Relaxed structures from a DFT study of Zn on Si's site next to interstitial F in Si (Fd-3m)

They can include metastable forms and reference structures, such as a clean host or a free molecule. Learned potentials proposed many of the starting structures, and made any amorphous part.

A periodic cell (FSi215Zn, charge -1), relaxed in HSE06:
217
Lattice="16.3327 0 0 0 0 16.3327 0 -16.3327 0" pbc="T T T"
Si 0.679 -15.651 0.676
Si 6.13 -15.65 0.689
Si 11.567 -15.649 0.685
Si 3.401 -12.931 0.678
Si 8.847 -12.93 0.682
Si 14.288 -12.928 0.685
Si 0.682 -10.197 0.692
Si 6.125 -10.21 0.678
Si 11.569 -10.208 0.682
Si 3.407 -7.491 0.67
Si 8.849 -7.486 0.678
Si 14.289 -7.491 0.691
Si 0.682 -4.766 0.676
Si 6.13 -4.767 0.67
Si 11.571 -4.761 0.679
Si 3.406 -2.043 0.676
Si 8.839 -2.043 0.689
Si 14.291 -2.04 0.676
Si 4.762 -14.287 2.041
Si 10.209 -14.288 2.045
Si 15.653 -14.292 2.042
Si 2.041 -11.572 2.042
Si 7.486 -11.569 2.042
Si 12.928 -11.57 2.046
Si 4.764 -8.85 2.038
Si 15.649 -8.854 2.04
Si 10.209 -8.846 2.042
Si 2.045 -6.134 2.028
Si 7.489 -6.125 2.038
Si 12.928 -6.122 2.042
Si 4.773 -3.406 2.028
Si 10.212 -3.402 2.042
Si 15.652 -3.404 2.036
Si 2.044 -0.68 2.036
Si 7.496 -0.676 2.036
Si 12.932 -0.681 2.042
Si 3.401 -15.651 3.4
Si 8.845 -15.651 3.4
Si 14.293 -15.654 3.406
Si 0.68 -12.932 3.405
Si 6.124 -12.93 3.403
Si 11.572 -12.932 3.409
Si 3.405 -10.214 3.401
Si 8.85 -10.21 3.402
Si 14.29 -10.206 3.401
Si 0.688 -7.509 3.38
Si 6.13 -7.491 3.397
Si 11.57 -7.485 3.403
Si 3.417 -4.779 3.38
Si 8.854 -4.766 3.4
Si 14.29 -4.76 3.401
Si 0.685 -2.045 3.395
Si 6.154 -2.049 3.374
Si 11.571 -2.04 3.405
Si 15.649 -6.168 4.718
Si 2.059 -3.419 4.731
Si 4.815 -0.676 4.711
Si 2.034 -14.298 4.773
Si 7.488 -14.288 4.763
Si 12.933 -14.294 4.77
Si 4.762 -11.574 4.766
Si 10.21 -11.57 4.766
Si 15.648 -11.564 4.758
Si 2.043 -8.857 4.76
Si 7.489 -8.85 4.763
Si 12.928 -8.848 4.764
Si 4.77 -6.131 4.758
Si 10.214 -6.123 4.765
Si 7.497 -3.404 4.759
Si 12.937 -3.394 4.774
Si 10.202 -0.675 4.757
Si 15.659 -0.687 4.762
Si 0.707 -4.842 6.044
Si 3.494 -2.07 6.032
Si 0.675 -15.665 6.138
Si 6.13 -15.652 6.123
Si 11.567 -15.665 6.119
Si 3.399 -12.934 6.129
Si 8.85 -12.933 6.126
Si 14.306 -12.93 6.12
Si 0.681 -10.215 6.124
Si 6.128 -10.215 6.122
Si 11.573 -10.211 6.126
Si 3.414 -7.501 6.116
Si 8.855 -7.489 6.122
Si 14.292 -7.49 6.123
Si 6.142 -4.776 6.115
Si 11.573 -4.759 6.129
Si 8.853 -2.042 6.124
Si 14.301 -2.032 6.139
Si 15.667 -3.519 7.377
Si 2.174 -0.701 7.361
Si 4.761 -14.297 7.489
Si 10.213 -14.289 7.487
Si 15.626 -14.295 7.502
Si 2.034 -11.579 7.494
Si 7.487 -11.571 7.485
Si 12.929 -11.574 7.487
Si 4.768 -8.856 7.484
Si 15.651 -8.853 7.484
Si 10.211 -8.849 7.485
Si 2.052 -6.147 7.474
Si 7.496 -6.13 7.484
Si 12.935 -6.122 7.489
Si 4.789 -3.414 7.472
Si 10.217 -3.395 7.494
Si 7.493 -0.679 7.484
Si 12.93 -0.653 7.501
Si 0.952 -2.302 8.532
Si 8.851 -15.65 8.848
Si 14.169 -15.532 8.846
Si 6.125 -12.93 8.847
Si 3.403 -10.213 8.846
Si 8.821 -10.182 8.845
Si 14.29 -10.212 8.849
Si 0.682 -7.493 8.844
Si 6.127 -7.488 8.841
Si 11.569 -7.486 8.847
Si 3.435 -4.795 8.829
Si 8.852 -4.765 8.846
Si 6.132 -2.043 8.843
Si 3.4 -15.661 8.851
Si 0.674 -12.944 8.854
Si 11.504 -12.865 8.855
Si 14.297 -4.762 8.853
Si 11.582 -2.035 8.854
F 16.287 -1.235 9.231
Si 2.041 -14.29 10.227
Si 7.487 -14.29 10.208
Si 12.846 -14.206 10.198
Si 4.773 -11.561 10.211
Si 15.647 -11.576 10.212
Si 10.162 -11.523 10.213
Si 2.042 -8.852 10.208
Si 7.473 -8.835 10.21
Si 12.929 -8.848 10.208
Si 4.778 -6.138 10.206
Si 10.198 -6.136 10.211
Si 15.654 -6.131 10.205
Si 2.092 -3.453 10.213
Si 7.491 -3.403 10.208
Si 12.924 -3.406 10.227
Si 4.77 -0.683 10.204
Si 10.214 -0.675 10.212
Zn 15.2 -0.234 10.676
Si 6.126 -15.651 11.57
Si 11.57 -15.643 11.577
Si 3.414 -12.926 11.555
Si 8.839 -12.923 11.573
Si 14.282 -12.929 11.578
Si 0.678 -10.212 11.569
Si 6.126 -10.2 11.569
Si 11.562 -10.2 11.573
Si 3.398 -7.484 11.567
Si 8.838 -7.487 11.569
Si 14.29 -7.487 11.57
Si 0.663 -4.758 11.571
Si 6.122 -4.758 11.567
Si 11.562 -4.778 11.556
Si 3.396 -2.022 11.571
Si 8.851 -2.039 11.569
Si 0.719 -15.565 11.664
Si 14.208 -2.089 11.658
Si 4.76 -14.292 12.93
Si 10.202 -14.29 12.932
Si 2.041 -11.576 12.927
Si 7.48 -11.565 12.933
Si 12.928 -11.562 12.933
Si 4.76 -8.844 12.928
Si 10.204 -8.84 12.933
Si 15.652 -8.848 12.931
Si 2.034 -6.119 12.926
Si 7.483 -6.121 12.929
Si 12.93 -6.122 12.93
Si 4.757 -3.394 12.926
Si 10.214 -3.402 12.928
Si 15.626 -3.409 12.949
Si 2.045 -0.653 12.948
Si 7.487 -0.68 12.93
Si 15.671 -14.236 12.982
Si 12.881 -0.701 12.977
Si 3.418 -15.66 14.306
Si 8.84 -15.647 14.297
Si 14.287 -15.648 14.284
Si 0.67 -12.884 14.335
Si 6.12 -12.929 14.291
Si 11.568 -12.929 14.292
Si 3.4 -10.21 14.284
Si 8.846 -10.207 14.292
Si 14.286 -10.201 14.298
Si 0.678 -7.485 14.291
Si 6.124 -7.485 14.287
Si 11.568 -7.481 14.291
Si 3.398 -4.759 14.287
Si 8.849 -4.761 14.284
Si 14.299 -4.781 14.307
Si 0.675 -2.036 14.282
Si 6.124 -2.039 14.291
Si 11.528 -2.031 14.331
Si 2.04 -14.288 15.649
Si 4.76 -11.568 15.65
Si 2.041 -8.85 15.646
Si 4.763 -6.124 15.644
Si 2.035 -3.396 15.646
Si 7.489 -3.401 15.646
Si 12.928 -3.401 15.649
Si 15.648 -0.676 15.646
Si 7.481 -14.286 15.655
Si 12.931 -14.292 15.653
Si 10.208 -11.568 15.653
Si 15.647 -11.54 15.682
Si 7.485 -8.846 15.651
Si 12.925 -8.841 15.656
Si 10.207 -6.12 15.65
Si 15.648 -6.139 15.666
Si 4.777 -0.676 15.665
Si 10.182 -0.675 15.678

A periodic cell (FSi215Zn, charge +1, net moment 2 μB), relaxed in HSE06:
217
Lattice="16.3327 0 0 0 0 16.3327 0 -16.3327 0" pbc="T T T"
Si 0.682 -15.655 0.677
Si 11.589 -15.638 0.694
Si 3.405 -12.927 0.678
Si 8.862 -12.91 0.694
Si 14.3 -12.925 0.685
Si 0.683 -10.206 0.68
Si 6.126 -10.205 0.683
Si 11.574 -10.199 0.685
Si 3.404 -7.483 0.678
Si 8.844 -7.484 0.677
Si 14.293 -7.484 0.68
Si 0.683 -4.762 0.678
Si 6.109 -4.768 0.692
Si 11.572 -4.762 0.678
Si 3.398 -2.058 0.692
Si 14.294 -2.041 0.683
Si 6.151 -15.575 0.757
Si 8.924 -2.015 0.757
Si 10.216 -14.283 2.049
Si 15.658 -14.289 2.043
Si 2.041 -11.568 2.04
Si 7.49 -11.555 2.049
Si 12.933 -11.566 2.043
Si 4.763 -8.845 2.04
Si 10.21 -8.841 2.043
Si 15.653 -8.847 2.039
Si 2.043 -6.123 2.038
Si 7.486 -6.133 2.048
Si 12.931 -6.125 2.04
Si 15.654 -3.403 2.04
Si 2.034 -0.681 2.048
Si 12.944 -0.676 2.049
Si 4.756 -14.239 2.093
Si 4.768 -3.398 2.056
Si 10.26 -3.41 2.093
Si 7.499 -0.667 2.075
Si 3.405 -15.654 3.405
Si 8.862 -15.637 3.423
Si 14.3 -15.647 3.407
Si 0.685 -12.93 3.402
Si 6.137 -12.9 3.432
Si 11.575 -12.924 3.408
Si 3.403 -10.208 3.399
Si 8.852 -10.199 3.407
Si 14.293 -10.206 3.402
Si 0.68 -7.486 3.397
Si 6.122 -7.491 3.407
Si 11.569 -7.482 3.402
Si 3.401 -4.765 3.404
Si 8.845 -4.762 3.405
Si 14.291 -4.764 3.399
Si 0.675 -2.044 3.407
Si 6.129 -2.037 3.413
Si 11.599 -2.029 3.432
Si 2.041 -14.292 4.764
Si 7.49 -14.283 4.777
Si 12.933 -14.289 4.766
Si 4.759 -11.558 4.774
Si 10.21 -11.566 4.766
Si 15.652 -11.571 4.761
Si 2.037 -8.851 4.755
Si 7.488 -8.845 4.768
Si 12.929 -8.847 4.761
Si 4.762 -6.127 4.763
Si 10.207 -6.126 4.764
Si 15.648 -6.129 4.755
Si 2.039 -3.404 4.763
Si 7.488 -3.402 4.769
Si 12.941 -3.407 4.774
Si 4.764 -0.678 4.769
Si 10.216 -0.676 4.777
Si 15.654 -0.679 4.768
Si 0.683 -15.652 6.126
Si 6.126 -15.649 6.127
Si 11.575 -15.647 6.133
Si 3.403 -12.933 6.123
Si 8.852 -12.924 6.133
Si 14.293 -12.93 6.126
Si 0.679 -10.211 6.121
Si 6.127 -10.21 6.122
Si 11.569 -10.206 6.126
Si 3.398 -7.494 6.114
Si 8.847 -7.484 6.126
Si 14.288 -7.487 6.121
Si 0.672 -4.768 6.114
Si 6.124 -4.767 6.122
Si 11.566 -4.764 6.123
Si 3.399 -2.043 6.122
Si 8.85 -2.041 6.127
Si 14.289 -2.04 6.122
Si 4.763 -14.292 7.487
Si 10.21 -14.289 7.491
Si 15.652 -14.293 7.485
Si 2.037 -11.577 7.481
Si 7.488 -11.564 7.487
Si 12.929 -11.571 7.485
Si 4.756 -8.865 7.467
Si 15.646 -8.853 7.479
Si 10.206 -8.847 7.485
Si 2.028 -6.138 7.466
Si 7.484 -6.125 7.485
Si 12.922 -6.129 7.481
Si 4.758 -3.409 7.478
Si 10.207 -3.403 7.487
Si 15.634 -3.411 7.467
Si 2.041 -0.682 7.485
Si 7.485 -0.681 7.484
Si 12.935 -0.679 7.487
Si 3.404 -15.654 8.849
Si 8.844 -15.655 8.848
Si 14.293 -15.652 8.848
Si 0.68 -12.935 8.846
Si 6.122 -12.924 8.841
Si 3.398 -10.218 8.838
Si 8.847 -10.206 8.848
Si 14.288 -10.211 8.845
Si 0.673 -7.494 8.838
Si 6.124 -7.519 8.813
Si 11.564 -7.486 8.846
Si 3.387 -4.779 8.819
Si 8.845 -4.762 8.849
Si 14.281 -4.768 8.838
Si 0.647 -2.042 8.813
Si 6.12 -2.046 8.835
Si 11.575 -2.044 8.841
Si 11.569 -12.93 8.85
Si 4.735 -6.188 10.144
Si 1.978 -3.431 10.144
Si 2.043 -14.294 10.209
Si 7.486 -14.284 10.199
Si 12.931 -14.292 10.207
Si 4.762 -11.569 10.205
Si 10.207 -11.568 10.207
Si 15.648 -11.577 10.203
Si 2.028 -8.866 10.194
Si 12.922 -8.851 10.203
Si 7.484 -8.847 10.207
Si 10.205 -6.123 10.209
Si 15.633 -6.138 10.194
Si 7.469 -3.405 10.203
Si 12.93 -3.404 10.205
Si 4.762 -0.697 10.203
Si 10.215 -0.681 10.199
Si 15.652 -0.683 10.207
Si 6.109 -4.853 11.479
Si 3.314 -2.057 11.479
Si 0.683 -15.654 11.57
Si 11.572 -15.654 11.57
Si 6.108 -15.64 11.563
Si 3.401 -12.928 11.566
Si 8.845 -12.927 11.57
Si 14.29 -12.933 11.568
Si 0.672 -10.218 11.564
Si 6.124 -10.209 11.565
Si 11.566 -10.209 11.568
Si 3.387 -7.513 11.553
Si 8.845 -7.483 11.57
Si 14.281 -7.494 11.564
Si 0.653 -4.779 11.553
Si 11.571 -4.766 11.566
Si 8.859 -2.058 11.563
Si 14.29 -2.043 11.565
Si 4.517 -3.649 12.683
Si 7.653 -0.513 12.84
Si 4.768 -14.276 12.934
Si 15.654 -14.292 12.929
Si 10.26 -14.239 12.922
Si 2.039 -11.569 12.928
Si 7.488 -11.563 12.93
Si 12.941 -11.558 12.925
Si 4.758 -8.854 12.923
Si 15.634 -8.865 12.921
Si 10.207 -8.845 12.929
Si 1.978 -6.188 12.9
Si 7.469 -6.129 12.927
Si 12.93 -6.127 12.928
Si 10.223 -3.398 12.934
Si 15.645 -3.409 12.923
Si 2.037 -0.697 12.927
Si 12.936 -0.678 12.93
F 5.461 -2.705 13.63
Si 3.398 -15.64 14.274
Si 8.924 -15.576 14.317
Si 14.294 -15.649 14.291
Si 0.675 -12.925 14.288
Si 6.129 -12.918 14.295
Si 11.599 -12.9 14.303
Si 3.399 -10.209 14.289
Si 8.85 -10.205 14.291
Si 14.289 -10.21 14.292
Si 0.647 -7.519 14.29
Si 6.12 -7.497 14.286
Si 11.575 -7.491 14.288
Si 3.313 -4.853 14.274
Si 8.859 -4.769 14.274
Si 14.29 -4.767 14.289
Si 0.67 -2.046 14.286
Si 11.581 -2.037 14.295
Zn 6.673 -1.494 14.837
Si 2.041 -8.847 15.649
Si 4.762 -6.129 15.635
Si 15.652 -6.125 15.649
Si 2.037 -3.405 15.635
Si 2.034 -14.284 15.651
Si 7.499 -14.257 15.665
Si 12.944 -14.283 15.656
Si 4.764 -11.563 15.654
Si 10.216 -11.555 15.656
Si 15.654 -11.564 15.653
Si 7.485 -8.848 15.651
Si 12.935 -8.845 15.653
Si 10.215 -6.133 15.651
Si 12.936 -3.403 15.654
Si 10.242 -0.667 15.665
Si 15.651 -0.681 15.651
Si 7.653 -3.491 15.818
Si 4.676 -0.514 15.818

A periodic cell (FSi215Zn, net moment 1 μB), relaxed in HSE06:
217
Lattice="16.3327 0 0 0 0 16.3327 0 -16.3327 0" pbc="T T T"
Si 0.681 -15.648 0.684
Si 6.104 -15.579 0.748
Si 11.585 -15.635 0.687
Si 3.401 -12.922 0.687
Si 8.848 -12.923 0.681
Si 14.298 -12.92 0.687
Si 0.68 -10.202 0.686
Si 6.124 -10.204 0.68
Si 11.566 -10.198 0.682
Si 3.403 -7.481 0.679
Si 8.839 -7.474 0.672
Si 14.284 -7.48 0.682
Si 0.677 -4.762 0.68
Si 6.104 -4.75 0.681
Si 11.562 -4.752 0.673
Si 3.369 -2.04 0.716
Si 8.908 -1.981 0.741
Si 14.292 -2.036 0.683
Si 10.211 -14.281 2.044
Si 15.656 -14.285 2.046
Si 2.039 -11.564 2.045
Si 7.488 -11.56 2.044
Si 12.929 -11.56 2.042
Si 4.762 -8.844 2.041
Si 10.204 -8.834 2.037
Si 15.648 -8.84 2.041
Si 2.041 -6.12 2.04
Si 7.475 -6.12 2.039
Si 12.922 -6.117 2.037
Si 15.65 -3.399 2.044
Si 12.94 -0.67 2.047
Si 4.763 -14.234 2.096
Si 4.756 -3.391 2.053
Si 10.243 -3.39 2.076
Si 2.015 -0.684 2.064
Si 7.479 -0.646 2.063
Si 3.401 -15.648 3.404
Si 8.854 -15.635 3.418
Si 14.298 -15.644 3.41
Si 0.684 -12.928 3.407
Si 6.131 -12.893 3.435
Si 11.572 -12.921 3.405
Si 3.401 -10.204 3.404
Si 8.849 -10.198 3.399
Si 14.291 -10.203 3.403
Si 0.678 -7.481 3.4
Si 6.121 -7.485 3.404
Si 11.565 -7.478 3.398
Si 3.401 -4.762 3.407
Si 8.84 -4.752 3.396
Si 14.286 -4.76 3.399
Si 0.663 -2.038 3.42
Si 6.126 -2.032 3.407
Si 11.595 -2.025 3.428
Si 2.042 -14.292 4.768
Si 7.489 -14.276 4.776
Si 12.932 -14.284 4.765
Si 4.76 -11.554 4.777
Si 10.209 -11.561 4.763
Si 15.652 -11.567 4.763
Si 2.036 -8.845 4.76
Si 7.487 -8.842 4.761
Si 12.927 -8.842 4.76
Si 4.761 -6.125 4.765
Si 10.204 -6.117 4.755
Si 15.646 -6.122 4.757
Si 2.038 -3.4 4.766
Si 7.485 -3.395 4.765
Si 12.943 -3.399 4.776
Si 4.762 -0.673 4.767
Si 10.214 -0.67 4.773
Si 15.65 -0.675 4.777
Si 0.686 -15.651 6.134
Si 6.126 -15.646 6.127
Si 11.577 -15.644 6.131
Si 3.405 -12.932 6.127
Si 8.854 -12.92 6.131
Si 14.294 -12.927 6.127
Si 0.68 -10.209 6.124
Si 6.129 -10.207 6.118
Si 11.57 -10.203 6.124
Si 3.399 -7.49 6.12
Si 8.849 -7.48 6.117
Si 14.288 -7.483 6.121
Si 0.673 -4.764 6.118
Si 6.125 -4.763 6.121
Si 11.565 -4.76 6.119
Si 3.402 -2.039 6.124
Si 8.85 -2.037 6.125
Si 14.299 -2.037 6.132
Si 4.768 -14.289 7.492
Si 10.213 -14.285 7.489
Si 15.656 -14.29 7.489
Si 2.039 -11.576 7.483
Si 7.489 -11.558 7.484
Si 12.93 -11.567 7.485
Si 4.756 -8.871 7.464
Si 10.208 -8.84 7.482
Si 15.647 -8.848 7.481
Si 2.029 -6.131 7.472
Si 7.486 -6.125 7.479
Si 12.924 -6.122 7.479
Si 4.762 -3.403 7.481
Si 10.211 -3.399 7.483
Si 15.653 -3.404 7.486
Si 2.049 -0.68 7.495
Si 7.489 -0.675 7.485
Si 12.944 -0.675 7.483
Si 8.851 -15.648 8.846
Si 6.132 -12.921 8.842
Si 11.574 -12.928 8.85
Si 3.402 -10.223 8.842
Si 8.852 -10.202 8.845
Si 14.291 -10.209 8.846
Si 0.676 -7.491 8.841
Si 6.13 -7.531 8.801
Si 11.567 -7.481 8.844
Si 3.392 -4.772 8.825
Si 8.847 -4.762 8.843
Si 14.285 -4.764 8.839
Si 0.678 -2.043 8.844
Si 6.125 -2.041 8.839
Si 11.587 -2.038 8.829
Si 3.415 -15.655 8.86
Si 14.301 -15.651 8.852
Si 0.685 -12.936 8.851
Si 4.734 -6.208 10.121
Si 2.05 -14.294 10.215
Si 7.489 -14.281 10.201
Si 12.935 -14.292 10.208
Si 4.765 -11.576 10.21
Si 10.211 -11.563 10.205
Si 15.65 -11.577 10.205
Si 2.029 -8.869 10.195
Si 7.487 -8.849 10.207
Si 12.927 -8.845 10.202
Si 10.207 -6.12 10.207
Si 15.639 -6.131 10.195
Si 2.03 -3.416 10.196
Si 7.481 -3.401 10.198
Si 12.933 -3.4 10.203
Si 4.79 -0.68 10.22
Si 10.231 -0.684 10.181
Si 15.662 -0.68 10.215
Si 6.109 -4.876 11.437
Si 8.883 -2.04 11.535
Si 0.694 -15.655 11.581
Si 6.158 -15.647 11.579
Si 11.571 -15.648 11.566
Si 3.415 -12.942 11.58
Si 8.854 -12.922 11.567
Si 14.294 -12.933 11.571
Si 0.676 -10.223 11.568
Si 6.126 -10.211 11.567
Si 11.57 -10.204 11.567
Si 3.386 -7.515 11.552
Si 8.846 -7.48 11.569
Si 14.287 -7.49 11.565
Si 0.659 -4.773 11.558
Si 11.574 -4.762 11.567
Si 3.385 -2.036 11.551
Si 14.291 -2.039 11.568
Si 4.539 -3.715 12.705
Si 4.779 -14.305 12.945
Si 15.659 -14.289 12.934
Si 10.263 -14.234 12.929
Si 2.044 -11.576 12.931
Si 7.488 -11.568 12.931
Si 12.944 -11.554 12.926
Si 4.758 -8.854 12.924
Si 15.631 -8.871 12.922
Si 10.207 -8.844 12.928
Si 1.955 -6.209 12.9
Si 7.466 -6.123 12.919
Si 12.932 -6.125 12.927
Si 10.22 -3.391 12.922
Si 15.648 -3.403 12.928
Si 12.934 -0.673 12.928
Si 7.642 -0.598 12.867
Si 2.055 -0.68 12.955
F 5.621 -3.126 13.789
Si 3.413 -15.647 14.324
Si 8.915 -15.579 14.27
Si 14.293 -15.646 14.292
Si 0.676 -12.921 14.298
Si 6.131 -12.928 14.297
Si 11.601 -12.894 14.296
Si 3.401 -10.211 14.292
Si 8.847 -10.204 14.29
Si 14.285 -10.207 14.295
Si 0.634 -7.532 14.296
Si 6.117 -7.49 14.283
Si 11.571 -7.484 14.287
Si 3.271 -4.876 14.275
Si 8.848 -4.75 14.27
Si 14.288 -4.763 14.291
Si 0.673 -2.041 14.291
Si 11.574 -2.032 14.292
Zn 6.531 -1.497 14.696
Si 7.482 -8.843 15.648
Si 4.753 -6.123 15.632
Si 10.206 -6.12 15.641
Si 2.032 -3.401 15.647
Si 10.23 -0.646 15.645
Si 2.036 -14.281 15.654
Si 7.49 -14.289 15.656
Si 12.942 -14.276 15.655
Si 4.765 -11.568 15.654
Si 10.211 -11.56 15.654
Si 15.651 -11.558 15.655
Si 2.041 -8.849 15.653
Si 12.928 -8.842 15.652
Si 15.646 -6.125 15.652
Si 12.932 -3.395 15.651
Si 15.651 -0.675 15.655
Si 7.645 -3.464 15.811
Si 4.702 -0.598 15.808

A periodic cell (FSi215Zn, charge -1), relaxed in HSE06:
217
Lattice="16.3327 0 0 0 0 16.3327 0 -16.3327 0" pbc="T T T"
Si 0.685 -15.652 0.686
Si 11.57 -15.657 0.677
Si 6.153 -15.646 0.707
Si 3.413 -12.919 0.696
Si 8.858 -12.928 0.684
Si 14.293 -12.937 0.676
Si 0.687 -10.207 0.681
Si 6.131 -10.204 0.684
Si 11.574 -10.21 0.677
Si 3.406 -7.481 0.681
Si 8.85 -7.485 0.678
Si 14.292 -7.495 0.679
Si 0.681 -4.765 0.678
Si 6.125 -4.765 0.677
Si 11.57 -4.766 0.673
Si 3.405 -2.043 0.683
Si 8.839 -2.045 0.684
Si 14.291 -2.044 0.679
Si 10.214 -14.294 2.042
Si 15.653 -14.293 2.044
Si 2.044 -11.565 2.05
Si 7.49 -11.57 2.043
Si 12.932 -11.574 2.036
Si 15.651 -8.86 2.027
Si 4.765 -8.845 2.043
Si 10.21 -8.85 2.038
Si 2.043 -6.124 2.04
Si 7.486 -6.126 2.039
Si 12.928 -6.13 2.033
Si 4.765 -3.407 2.041
Si 10.206 -3.409 2.034
Si 15.653 -3.405 2.04
Si 2.044 -0.683 2.046
Si 7.492 -0.686 2.049
Si 12.93 -0.683 2.041
Si 4.769 -14.291 2.05
Si 3.404 -15.653 3.407
Si 8.839 -15.652 3.393
Si 14.292 -15.656 3.405
Si 0.682 -12.931 3.405
Si 6.128 -12.929 3.408
Si 11.576 -12.934 3.402
Si 3.406 -10.206 3.408
Si 8.85 -10.209 3.403
Si 14.292 -10.208 3.391
Si 0.683 -7.513 3.375
Si 6.125 -7.485 3.403
Si 11.569 -7.488 3.4
Si 3.402 -4.762 3.403
Si 8.846 -4.766 3.401
Si 14.288 -4.772 3.393
Si 0.679 -2.045 3.405
Si 6.128 -2.044 3.398
Si 11.564 -2.048 3.394
Si 15.647 -6.172 4.716
Si 10.182 -0.687 4.735
Si 2.034 -14.3 4.77
Si 7.486 -14.294 4.765
Si 12.933 -14.293 4.768
Si 4.763 -11.572 4.767
Si 10.21 -11.575 4.761
Si 15.65 -11.559 4.751
Si 12.927 -8.855 4.757
Si 2.043 -8.847 4.764
Si 7.486 -8.849 4.762
Si 4.762 -6.125 4.764
Si 10.208 -6.127 4.761
Si 2.041 -3.406 4.766
Si 7.482 -3.407 4.762
Si 12.929 -3.406 4.756
Si 4.771 -0.687 4.756
Si 15.648 -0.687 4.768
Si 0.674 -15.66 6.135
Si 6.123 -15.655 6.124
Si 11.529 -15.664 6.081
Si 3.399 -12.936 6.127
Si 8.849 -12.934 6.124
Si 14.305 -12.917 6.116
Si 0.681 -10.209 6.122
Si 6.125 -10.21 6.124
Si 11.569 -10.215 6.121
Si 3.402 -7.484 6.127
Si 8.846 -7.487 6.122
Si 14.287 -7.495 6.115
Si 0.672 -4.83 6.058
Si 6.119 -4.763 6.125
Si 11.569 -4.766 6.122
Si 14.284 -2.052 6.123
Si 3.409 -2.03 6.121
Si 8.843 -2.046 6.121
Si 15.662 -3.488 7.4
Si 12.883 -0.661 7.434
Si 4.755 -14.302 7.49
Si 10.212 -14.294 7.481
Si 15.633 -14.289 7.477
Si 2.039 -11.573 7.489
Si 7.486 -11.573 7.481
Si 12.931 -11.573 7.484
Si 10.205 -8.854 7.479
Si 4.764 -8.847 7.482
Si 15.653 -8.847 7.482
Si 2.041 -6.121 7.483
Si 7.482 -6.126 7.481
Si 12.928 -6.133 7.482
Si 4.758 -3.401 7.486
Si 10.208 -3.403 7.485
Si 2.027 -0.71 7.484
Si 7.486 -0.682 7.485
Si 0.682 -2.163 8.723
Si 8.851 -15.655 8.844
Si 14.202 -15.607 8.76
Si 6.127 -12.935 8.844
Si 3.404 -10.205 8.845
Si 8.837 -10.204 8.843
Si 14.29 -10.208 8.843
Si 0.679 -7.483 8.843
Si 6.127 -7.489 8.844
Si 11.563 -7.495 8.84
Si 8.843 -4.767 8.842
Si 14.283 -4.766 8.835
Si 6.122 -2.041 8.846
Si 11.577 -2.048 8.84
Si 3.389 -15.663 8.854
Si 0.675 -12.933 8.851
Si 11.554 -12.915 8.852
Si 3.408 -4.765 8.859
Zn 15.184 -1.129 9.753
Si 7.492 -14.291 10.206
Si 12.912 -14.287 10.18
Si 2.151 -14.176 10.221
Si 10.195 -11.556 10.201
Si 15.655 -11.564 10.208
Si 4.81 -11.527 10.202
Si 2.044 -8.842 10.205
Si 7.488 -8.842 10.202
Si 12.93 -8.847 10.205
Si 10.179 -6.156 10.201
Si 4.77 -6.131 10.201
Si 15.648 -6.12 10.201
Si 12.878 -3.459 10.225
Si 2.026 -3.4 10.179
Si 7.486 -3.403 10.206
Si 4.766 -0.676 10.212
Si 10.215 -0.686 10.202
F 0.29 -0.123 10.84
Si 14.29 -12.938 11.549
Si 6.133 -15.65 11.571
Si 11.579 -15.659 11.561
Si 3.484 -12.853 11.593
Si 8.852 -12.929 11.568
Si 0.684 -10.203 11.568
Si 6.148 -10.186 11.574
Si 11.57 -10.21 11.564
Si 3.404 -7.481 11.568
Si 8.835 -7.498 11.568
Si 14.291 -7.483 11.564
Si 0.674 -4.752 11.56
Si 6.123 -4.763 11.566
Si 11.526 -4.811 11.556
Si 14.196 -2.131 11.605
Si 3.39 -2.031 11.561
Si 8.851 -2.044 11.565
Si 0.996 -15.392 11.838
Si 4.797 -14.276 12.945
Si 10.215 -14.299 12.921
Si 7.5 -11.561 12.931
Si 12.935 -11.577 12.92
Si 2.054 -11.548 12.938
Si 4.768 -8.838 12.929
Si 10.214 -8.845 12.927
Si 15.653 -8.843 12.928
Si 2.034 -6.117 12.92
Si 7.486 -6.123 12.927
Si 12.933 -6.119 12.927
Si 4.755 -3.397 12.92
Si 10.212 -3.407 12.926
Si 15.633 -3.405 12.927
Si 7.492 -0.682 12.93
Si 12.913 -0.71 12.931
Si 15.648 -14.241 12.98
Si 2.166 -0.662 13.06
Si 8.852 -15.653 14.292
Si 14.29 -15.673 14.282
Si 0.699 -12.899 14.322
Si 6.148 -12.917 14.303
Si 11.573 -12.936 14.284
Si 3.413 -10.194 14.3
Si 8.858 -10.204 14.293
Si 14.294 -10.211 14.284
Si 0.682 -7.482 14.289
Si 6.127 -7.481 14.291
Si 11.577 -7.485 14.286
Si 3.399 -4.761 14.285
Si 8.85 -4.764 14.287
Si 14.306 -4.769 14.301
Si 0.677 -2.034 14.286
Si 6.128 -2.044 14.287
Si 11.555 -2.035 14.304
Si 3.495 -15.625 14.38
Si 12.935 -14.301 15.643
Si 10.216 -11.571 15.649
Si 12.932 -8.851 15.647
Si 4.762 -6.121 15.648
Si 10.211 -6.127 15.646
Si 2.039 -3.399 15.647
Si 7.486 -3.408 15.648
Si 12.931 -3.403 15.647
Si 2.056 -14.281 15.675
Si 7.5 -14.29 15.659
Si 4.77 -11.564 15.656
Si 15.655 -11.556 15.665
Si 2.044 -8.839 15.654
Si 7.49 -8.845 15.65
Si 15.65 -6.135 15.66
Si 4.817 -0.687 15.7
Si 10.196 -0.687 15.663
Si 15.656 -0.679 15.656
